Computed values

When an ordered monolayer of the amine C10H6F17N (R-NH2 → RNH2*, R = 1H,1H,2H,2H-perfluorodecyl) on pristine (1-102) face of the α polymorph of Al₂O₃ is calculated with optB88-vdW on rev-vdW-DF2 geometries (remark: not checked against measurements; a small difference, which magnifies errors), the reaction energy per additional molecule as coverage goes from 2.05 to 2.74 nm⁻² (negative if favourable) is -2.8 eV and the reaction energy per additional molecule as coverage goes from 2.74 to 3.08 nm⁻² (negative if favourable) is -2.8 eV. When an S atom (in F2S, which has no bond to the surface; bonded to 2 F) of reacted SF4 (split into F2S (with no bond to the surface) and 2 × F (on Si)) on 2×1-reconstructed Si(100) slab with both atoms of every dimer singly Cl-terminated (coverage 0.85 per nm²) is calculated with r2SCAN on r2SCAN+rVV10 geometries (remark: other products may be lower), the S Bader charge (ground state) is 1.29 e. When Oᵢ in ZrC (zirconium carbide) [#225] (O takes a site of C and pushes that atom out, under 1 bar of O2, if no compound forms) is calculated with PBEsol on rescaled r2SCAN geometries (remark: not checked against measurements; beyond the dilute limit, so only a formal value), the log₁₀ solubility of O (O/host atomic ratio) at 100 °C is 10.8, the log₁₀ solubility of O (O/host atomic ratio) at 400 °C is 4.5 and the log₁₀ solubility of O (O/host atomic ratio) at 800 °C is 1.7. We ran LAK on r2SCAN geometries on an In atom (bonded to 5 O; to 6 O without the defect; 2.39 Å from the defect) at an O vacancy (charge +2; the missing O was bonded to 4 In; nearest metals In at 2.1 Å, In at 2.4 Å, In at 2.4 Å, In at 2.7 Å and In at 3.6 Å) in amorphous indium gallium zinc oxide with an atomic ratio of In:Ga:Zn = 10:1:1 (remark: such values missed their lab check, which had only other elements; a learned potential made the glass) and found that its indium-115 quadrupolar coupling C_Q is -189 MHz. When P on Si's site next to a vacancy of Si in ZrSiO4 [I41/amd] (charge -3, atom: O with 2 Zr at 1.91 to 1.99 Å, 1.8 Å from the defect) is calculated with HSE06 ΔSCF on r2SCAN geometries (remark: such values missed their lab check), the O 1s core-electron binding energy shift (ΔCEBE) relative to the pristine lattice is -3.08 eV. We ran HSE06-D3(BJ)//r2SCAN+rVV10 on the reaction Ga(CH3)3(g) → Ga(CH3)2* + CH3* (dissociative adsorption; Ga(CH3)2 goes to the P atom and CH3 to the In atom) at two bonded surface atoms (bare In and bare P) on clean InP(111)A-2×2 (1.80 nm² cell) (remark: not checked against measurements) and found that its adsorption energy before reaction (negative if bound) is -0.95 eV and its E_rxn (product vs. separated reactants) is -1.53 eV. When a W atom (bonded to O and 4 Cl, and to 2 Rh of the surface) of intact adsorbed WOCl4 on uncovered (111) face of rhodium (coverage 1.01 per nm²) is calculated with RPBE ΔSCF on r2SCAN+rVV10 geometries (remark: its lab check passed, but had no case like this; partly dissociated, with a bond stretched by over 18%; its calibration, in a metal, may not carry over; at best metastable, as a reacted form is lower; less sure for a transition metal in a compound), the W 4f7/2 BE (vs. E_F, one-point calibration to experiment) is 32.94 eV. We ran r2SCAN+rVV10 on a bilayer of GaSe-type Ga2SSe (S-Ga-Ga-Se from the bottom) on GaS in AbbA AbbA stacking (sites lettered from the bottom, anions in capitals, strained to a common lattice) (remark: not checked against measurements) and found that its relative energy with respect to AbbA BccB stacking is 66.38 meV per unit cell, its vertical separation between the closest atomic planes of neighboring layers is 3.830 Å and its electrostatic potential offset between vacuum plateaus (top minus bottom) is 214.8 mV. We ran LDA on layered hexagonal (held flat) GaN with Cr on 4.17% of the cation sites (stress-free, one quasi-random Ga46Cr2N48 cell) (remark: not checked against measurements) and found that its relative energy (wurtzite phase = 0) is 445.3 meV per formula unit. When a surface O atom (bonded to H and Hf, and to S of the adsorbate; accepting an H bond from O; 0.1 Å above the adsorbate-free surface's top heavy atom) beside intact adsorbed SF4 on hydroxylated monoclinic HfO₂(-111) surface (2.3 terminal OH/nm², 2.3 bridging OH/nm²) (coverage 0.76 per nm²) is calculated with r2SCAN+rVV10 (remark: partly dissociated, with a bond stretched by over 18%; at best metastable, as a reacted form is lower), the interatomic distance between bonded O and H atoms is 0.97 Å, the interatomic distance between bonded O and Hf atoms is 2.18 Å, the interatomic distance of the O-S bond (substrate to adsorbate) is 2.04 Å and the hydrogen-bond distance to the H of the donor O–H group is 2.07 Å. When an O atom (neighbours Ga at 1.84 Å (which has 4 O), Ga at 2.08 Å (5 O), Ga at 2.18 Å (5 O), In at 2.23 Å (6 O)) in amorphous In-Ga oxide (In:Ga = 1:1) (defect-free, quenched sample 8, 1 eV broadening, energy scale calibrated to ZnO's measured peak) is calculated with r2SCAN with a full core hole (remark: such values missed their lab check; a learned potential made the glass), the O K-edge absorption threshold (taken at a cross-section of 0.25 Mb) is 532.13 eV, the center of mass of the O K-edge XAS spectrum between 528 and 548 eV is 538.68 eV, the 1st peak energy in O K-XANES (of 2 peaks) is 534.6 eV and the O K-edge XAS peak position (peak 2 of 2) is 540.1 eV. When an O atom (bonded to 3 Ga; 2.13 Å from the defect) at an O vacancy with two H 4.0 and 5.8 Å away (charge +2; as one H on metal and a hydroxyl; the missing O was bonded to 3 Ga; the metals nearest to the vacant site are Ga at 2.1 Å, Ga at 2.2 Å, Ga at 2.6 Å, Ga at 2.8 Å and Ga at 3.0 Å) in amorphous In-Ga oxide (In:Ga = 1:5) is calculated with r2SCAN (remark: not checked against measurements; a learned potential made the glass; includes a lasting rearrangement of the glass; without the cell's charged background, about 0.2 eV higher per unit of positive charge; with the core hole its sign may differ), the initial-state O 1s core-level binding energy shift relative to the O average in the defect-free film is 0.35 eV and the initial-state O 1s core-level binding energy shift relative to the same atom in the defect-free structure is -0.36 eV. When an In atom (bonded to 5 O; to 6 O without the defect; 2.90 Å from the defect) at interstitial H (charge -1; as a hydroxyl; nearest metals Ga at 2.4 Å, Ga at 2.6 Å, In at 2.7 Å, Ga at 2.9 Å and In at 2.9 Å) in amorphous indium gallium oxide with an atomic In:Ga ratio of 1:2 is calculated with r2SCAN (remark: not checked against measurements; a learned potential made the glass; metals trap two of the electrons, and in HSE06 such forms are almost never as stable as charge +1; includes a lasting rearrangement of the glass; without the cell's charged background, about 0.2 eV higher per unit of positive charge; with the core hole its sign may differ), the initial-state In 1s core-level binding energy shift relative to the In average in the defect-free film is 0.06 eV and the initial-state In 1s core-level binding energy shift relative to the same atom in the defect-free structure is 0.28 eV. We ran r2SCAN+rVV10 on an intact Hf–O bond close to the HfO₂/InP(001) interface with In termination (3.0 Å into the amorphous HfO2 from interface 1, the upper cation-terminated (001) face of InP against HfO2, total charge 0, reaction: Hf-O + H2 → Hf-H + H-O) (remark: one path at one site in one model; the bonds that change differ from those named; not checked against measurements) and found that its forward reaction barrier is 0.52 eV, its reverse activation energy is 0.40 eV and its energy change of the reaction (products minus reactants) is 0.12 eV. When Mg- and Nb-codoped o-Hf₀.₅Zr₀.₅O₂ (Pca2₁), Mg at 6.25% and Nb at 12.5% of the cation sublattice (stress-free, one quasi-random Hf13Zr13Nb4Mg2O64 cell, uniform polarization reversal through the tetragonal structure) is calculated with r2SCAN (remark: not checked against measurements; the tetragonal structure is distorted), the polarisation switching barrier is 44.9 meV per formula unit, the total energy change on polarization reversal with the dopant configuration frozen is -9.7 meV per formula unit and the spontaneous polarization P_s (half the switched charge along c) is 50.0 μC/cm². When the band of the bend of GeH bonded to Ge and two Si (the lower in wavenumber of 2 such; one mode per cell) at the reacting site after the step O-H* + MoO2Cl2 → O-MoO2Cl* + HCl on Si₀.₅Ge₀.₅(100) surface with OH on the dimer Si and H on the dimer Ge, in a zigzag pattern along each row (1.2 nm² cell) is calculated with rev-vdW-DF2 (remark: one random arrangement of the alloy; the product may have lower forms), the harmonic vibrational frequency is 520 1/cm. When ZnF₂(101) (1.32 nm² cell) is calculated with HSE06-D3(BJ)//r2SCAN+rVV10, the VBM position of the slab on the absolute vacuum scale is -9.40 eV and the lowest unoccupied state of the slab, referenced to the vacuum level is -3.68 eV. When Moᵢ in α-quartz germania is calculated with r2SCAN, the molybdenum Bader net charge at a total defect charge of +1 is 2.52 e. When the bond-breaking step that turns adsorbed SiCl₂I₂ into adsorbed SiClI₂ plus chlorine adatom on Co/Si-terminated CoSi₂(110) is calculated with harmonic transition-state theory on r2SCAN+rVV10//rev-vdW-DF2 (remark: the same calculation in rev-vdW-DF2 missed its lab check on barriers), the log₁₀ of the forward rate constant k_f (s⁻¹) at 200 °C is 5.2, the log₁₀ of the forward rate constant k_f (s⁻¹) at 300 °C is 6.7, the log₁₀ of the forward rate constant k_f (s⁻¹) at 400 °C is 7.7, the lg(k_rev/s⁻¹) at 300 °C, site-normalised, unit coverages is -4.9 and the log10 of the reaction probability per gas-surface collision at 300 °C is -1.7. When the gas-phase ligand exchange Ni(Me-amd)2 + AlH3 → NiH(Me-amd) + AlH2(Me-amd) (Me-amd: N,N'-dimethylacetamidinate) is calculated with transition-state theory with Eckart tunneling on ωB97M-V//ωB97X-D3(BJ) (remark: not checked against measurements; in ωB97M-V at 300 °C it's limited by collisions, so only an upper bound; needs a change of spin, so may be far slower; overstated, as the saddle lies below the reactants; the pair may be trapped as a complex), the log10 of the high-pressure-limit rate constant (cm³ molecule⁻¹ s⁻¹) for the triplet pathway at 100 °C is -9.4, the log10 of the high-pressure-limit rate constant (cm³ molecule⁻¹ s⁻¹) for the triplet pathway at 200 °C is -9.3, the log10 of the high-pressure-limit rate constant (cm³ molecule⁻¹ s⁻¹) for the triplet pathway at 300 °C is -9.3 and the log10 of the high-pressure-limit rate constant (cm³ molecule⁻¹ s⁻¹) for the triplet pathway at 400 °C is -9.2. We ran r2SCAN+rVV10 on the band of the symmetric Ge-B stretch of BH2 bonded to two Ge (one mode per cell) at the reacting site after the step B2H6(g) → BH3* + BH3(g) (at the two atoms of one dimer (bare Ge and bare Ge)) on Ge(001)-(2×1) slab with the remaining surface sites passivated by hydrogen (2.6 nm² cell) (remark: the product may have lower forms) and found that its average length of the bonds undergoing the stretching vibration is 2.166 Å and its bond-projected interatomic force constant in Cartesian coordinates is 5.7 eV/Å². When initially bare NbN(100), after replacing 5.2 N per nm² by 3 F each (0.78 nm² cell) is calculated with r2SCAN+rVV10 (remark: a rebuilt layer, which a real surface needn't reach; the slab may be too thin), the mean Bader charge of added F bonded to 2 Nb is -0.72 e and the average F–Nb bond length of added F bonded to 2 Nb is 2.088 Å. When an O atom (bonded to 4 In; 3.32 Å from the defect) at an O vacancy (charge 0; the missing O was bonded to 1 In and 2 Ga; nearest metals Ga at 1.7 Å, Ga at 2.0 Å, In at 2.4 Å, In at 2.9 Å and Ga at 3.7 Å) in amorphous indium gallium oxide with an atomic In:Ga ratio of 2:1 is calculated with r2SCAN (remark: not checked against measurements; a learned potential made the glass; it may ionize in a larger cell; with the core hole its sign may differ), the initial-state O 1s core-level binding energy shift relative to the O average in the defect-free film is 0.43 eV and the initial-state O 1s core-level binding energy shift relative to the same atom in the defect-free structure is 0.05 eV. We ran HSE06 on As on W's site in free-standing monolayer 2H-WS2 and found that its q_max (stable charge states) is 1 e and its minimum stable charge state is -1 e. We ran r2SCAN+rVV10 on a rutile cell of 24 TiO₂ formula units with 2 Ti replaced with In and 1 O atom removed (lowest arrangement found, stress-free, space group P1, the ideal rutile cell's axes a ≤ b) (remark: not checked against measurements; the rutile cell can't hold a distortion that may lower it; the cell is polar, so this may be a frozen ferroelectric's response; undoped rutile TiO2 comes out much too soft; includes local shifts around the defects) and found that its P_ionic from formal oxidation states is 1.5 μC/cm². We ran r2SCAN on an N dangling bond (backed by two Si) with added H near the interface of Si3N4 on Si(001) (0.1 Å into the amorphous Si3N4 from interface 2) (remark: one site in one model; a lower structure may be missing; not checked against measurements) and found that its energy required to remove the H atom to a free neutral atom at fixed defect charge 0 is 4.45 eV, its energy gained on binding a free hydrogen atom when the Fermi level lies at the valence band maximum of silicon is 4.45 eV, its binding energy E_b with respect to a free H atom (E_F at Si mid-gap, E_b > 0 if bound) is 4.07 eV and its BE relative to gas-phase atomic H (E_C − E_F = 0 in Si, positive = favorable binding) is 3.69 eV. When Cl migration by the interstitial mechanism in ZrB2 [P6/mmm] (at the highest saddle for diffusion in three dimensions, Cl next to 2 B) is calculated with r2SCAN, the d_min(Cl-B) is 1.67 Å, the d(Cl–nearest ideal B site) is 1.07 Å and the chlorine hopping distance is 1.13 Å. When ZnO:Na,In (4.17 and 4.17 cat%, respectively), layered hexagonal structure with the layers fixed flat (stress-free, one quasi-random Zn44Na2In2O48 cell) is calculated with HSE06 on r2SCAN+rVV10 geometries (remark: not checked against measurements), the relative energy (wurtzite phase = 0) is 109.3 meV per formula unit. We ran r2SCAN ΔSCF on r2SCAN+rVV10 geometries on a Co atom (in a molecule with no bond to the surface; bonded to 7 C) of intact adsorbed CoCp(CO)2 on amorphous InGaZnO₄ with 6.9 OH groups/nm² (coverage 0.86 per nm²) (remark: its lab check passed, but had no case like this; one small patch, and a learned potential made the glass; the surface is metastable, as it has a lower form; its calibration, in a metal, may not carry over; less sure for a transition metal in a compound) and found that its Co 2p3/2 binding energy (referenced to the vacuum level of the adsorbate-free surface, calibrated to one measured line) is 786.17 eV. We ran BEEF-vdW on rev-vdW-DF2 geometries on an ordered monolayer of the carboxylic acid C7H5F9O2 (R-COOH → RCOO* + H*, R = 1H,1H,2H,2H-perfluorohexyl, H* on a surface anion) on pristine (110) surface of rutile TiO₂ (remark: not checked against measurements; sensitive to the slab's thickness; a small difference, which magnifies errors) and found that its reaction energy per additional molecule as coverage goes from 2.09 to 2.61 nm⁻² (negative if favourable) is -1.7 eV. We ran r2SCAN on an O atom (bonded to 3 Ga; 2.58 Å from the defect) at an O vacancy holding two H (charge 0; as two H on metals; the missing O was bonded to 3 Ga; nearest metals Ga at 1.6 Å, Ga at 2.0 Å, Ga at 2.1 Å, Ga at 3.0 Å and Ga at 3.6 Å) in Ga₂O₃ in the amorphous state (remark: such values missed their lab check; a learned potential made the glass) and found that its ¹⁷O quadrupolar coupling constant C_Q is 5.34 MHz and its EFG asymmetry parameter η is 0.47. We ran LAK on r2SCAN geometries on an O atom (bonded to 3 In; 2.56 Å from the defect) at interstitial H (charge -1; as H on metal; nearest metals In at 1.8 Å, In at 1.9 Å, In at 3.0 Å, In at 3.1 Å and In at 3.1 Å) in amorphous indium gallium oxide with an atomic In:Ga ratio of 3:1 (remark: such values missed their lab check; a learned potential made the glass; usually not the lowest form at this charge) and found that its ¹⁷O quadrupolar coupling constant C_Q is 2.53 MHz.